Calculated properties

transition-state theory on ωB97M-V//r2SCAN+rVV10 run on amorphous HfO2 with 6.7×10¹⁴ OH/cm², reaction O-H* + HfCl4 → O-HfCl3* + HCl at a full inhibitor layer of 1,2,4-triazole (bound by triazole + OH* → C2H2N3* + H2O; 4.2 per nm²), less one molecule per cell,, A = 1.19 nm², P = 10 Pa (remark: not checked against measurements; an unconfirmed saddle; one patch of a glass that a learned potential made; with estimated vibrations) finished: activation energy for reaction out of the adsorbed state from the Arrhenius equation at 250 °C = 1.22 eV, lg(k/s⁻¹) for the reaction starting from the adsorbed state, 250 °C = 1.4, log10 of the reactive sticking coefficient at 250 °C = -1.8